DFT results

compound	space group	functional	dE_g/dP [meV/GPa]	calculated volumetric deformation potential of the energy gap [eV]	calculated derivative of the smallest direct gap with respect to ln V [eV]	bulk modulus [GPa]
ordered MgTe0.8S0.2	I-4m2	r2SCAN+rVV10	67.5	-2.82	-2.82	41.7